First-principles data

HfPdIn$_{2}$ intermetallic [P4/mmm], Ge at the In position, 1 of 16 replaced | PET-OMAD-S (machine-learned potential) | substitution energy: 0.07 eV
ZnCu$_{2}$GeTe$_{2}$Se$_{2}$ [Fmm2] | AM05 | density of states within about 0.4 eV of the Fermi energy: 0.168 states/eV per atom
Ti$_{4}$C$_{3}$Ge [P6$_{3}$/mmc] | SevenNet-0 (machine-learned potential) | VRH shear modulus G: 95.10 GPa | Hill Young's modulus E$_{H}$: 243.6 GPa | elastic tensor component C$_{11}$: 327.8 GPa | elastic tensor component C$_{12}$: 130.7 GPa | elastic tensor component C$_{13}$: 117.6 GPa | elastic tensor component C$_{33}$: 283.5 GPa
indium gallium selenide (In$_{7}$GaSe$_{8}$) [Cm], 2D sheet, 2L | rVV10 | cleavage energy: 0.35 J/m²
Sb4SeTe5 [R3m], As substituting for Se, 1 in 4 | r²SCAN+D3(BJ) | substitution energy: 0.77 eV
nickel bismuth telluride (NiBiTe) [Pmn2$_{1}$] | PBEsol+DMFT | maximum long-time d-shell magnetic moment in the paramagnetic phase: 0.102 Bohr magnetons | largest equal-time local magnetic moment of any d shell: 0.984 Bohr magnetons | quasiparticle mass renormalisation: 1.219
chalcopyrite-ordered GaInAs$_{2}$ | r²SCAN | calculated band gap: 0.45 eV [observed: Ga0.5In0.5As (alloy, F-43m): band gap 0.75 eV]
lanthanum platinum silicide (LaPt$_{2}$Si$_{2}$) [Fmmm] | GGA-PBEsol | incompressibility: 142 GPa
Hf$_{2}$Pt$_{3}$Ni$_{3}$ intermetallic [P6$_{3}$/mmc], Ti at the Hf position (site 2 of 2), 1 of 12 replaced | GGA-PBEsol | substitution energy: 0.50 eV
TiTaW$_{14}$ intermetallic [Cmmm], neutral W vacancy defect (site 5 of 6), periodic cell with 32 atoms | r²SCAN | avg. 1NN radial relaxation around the defect (+ outward, − inward): -0.032 Å | displacement d$_{max}$ of the most displaced host atom: 0.037 Å
Fe6Co [R-3] | r²SCAN (remark: doubtful: it includes the strain energy of another functional's geometry) | formation energy from the elements: -0.04 eV/atom
VPd intermetallic [P4/nmm], (001) slab, 17.8-Å-thick slab | HSE | calculated band gap: 0.00 eV
In$_{2}$PAs [Cm], neutral P vacancy defect (site 2 of 4), 32-atom simulation cell, with respect to the elemental phases | r²SCAN | formation energy E$_{f}$: 2.75 eV
yttrium scandium gallium oxide (YSc$_{5}$Ga$_{2}$O$_{2}$) [Amm2] | r²SCAN | V/N: 17.4 Å^3/atom
MgKSbCl$_{6}$ [P312], Ge at the Sb position, x_Ge = 16.7% | AM05 | calculated maximum bandgap in the neighbourhood of the Fermi energy: 2.283 eV | calculated HOMO-LUMO gap: 0.236 eV
barium gallium germanide (BaGa$_{2}$Ge$_{2}$) [P$\bar{3}$m1], (11$\bar{2}$0) slab, 10.8-Å-thick slab | r²SCAN | work function: 3.19 eV
ScNi2Ge3 [I4/mmm] | r²SCAN | unit-cell parameter a: 3.940 Å | cell length c: 23.93 Å | density: 6.801 g/cc | mean distance to the closest neighbouring atom: 2.405 Å | shortest interatomic contact: 2.275 Å
BaIrNiSi2 [I-4m2] | vdW-DF | density of states within about 0.4 eV of the Fermi energy: 0.542 states/eV per atom
TaIrCu$_{3}$Ni intermetallic [R3m] | HSE | longitudinal wave velocity of the polycrystalline aggregate: 4.998 km/s | transverse elastic wave velocity in the polycrystal: 2.506 km/s | Debye temperature from elastic constants: 360.9 K
NbNi3 [P63/mmc], (10-10) surface, 8.8 Å film | MS-PBEl (remark: doubtful: it includes the strain energy of another functional's geometry) | E$_{surf}$: 2.39 J/m²
Au4Sn2Sb [P21/m], Ag substituting for Au (7-fold site), 1 in 16 | optB88-vdW (remark: doubtful: it includes the strain energy of another functional's geometry) | substitution energy: 0.32 eV
CdHgZn2Se4 [Pm] | HSE12s | calculated band gap: 1.48 eV
Hf2Rh2In [P4/mbm], (100) surface, 11.3 Å film | BLYP (remark: doubtful) | density of states within about 0.2 eV of the Fermi energy: 0.531 states/eV per atom
niobium manganese germanide (Nb$_{2}$Mn$_{3}$Ge) [R$\bar{3}$m] | HSE (remark: doubtful: the cell isn't fully relaxed) | elastic tensor component C$_{13}$: 85.88 GPa | elastic tensor component C$_{33}$: 246.1 GPa | elastic tensor component C$_{44}$: 85.94 GPa | maximum spin magnetic moment on a single atom: 4.052 Bohr magnetons | Poisson's ratio (Hill): 0.245
Ag$_{5}$Cu$_{4}$ intermetallic [R3], Cd at the Ag position (site 1 of 3), 1 of 20 replaced | AM05 (remark: doubtful: it includes the strain energy of another functional's geometry) | substitution energy: -0.17 eV
Sc6Fe3Zn3BC2 [C2/m] | HSE | density of states within about 0.4 eV of the Fermi energy: 0.265 states/eV per atom
Y2CuAl3 [P3m1], (11-20) surface, 6.6 Å film | GGA-PBEsol | calculated band gap: 0.00 eV
In3AlN2As2 [Pm], neutral As-on-In antisite (site 2 of 6), 32-atom cell | HSEsol | density of states within about 0.4 eV of the Fermi energy: 0.040 states/eV per atom
calcium magnesium lanthanum sulfide (CaMgLa$_{4}$S$_{6}$) [P2/m] | MS-PBEl | density of states within about 0.4 eV of the Fermi energy: 0.341 states/eV per atom
cesium silver phosphide (Cs$_{3}$Ag$_{3}$P$_{2}$) [R$\bar{3}$m] | mTASK | calculated band gap: 2.59 eV
Mg$_{12}$Nd intermetallic [C2/m] | GGA-PBEsol | density of states within about 0.4 eV of the Fermi energy: 0.868 states/eV per atom | spin polarization P close to the Fermi level: 49.52 % | maximum spin magnetic moment on a single atom: 3.273 Bohr magnetons
Ge$_{2}$C [I4$_{1}$/amd] | HISS | calculated band gap: 0.00 eV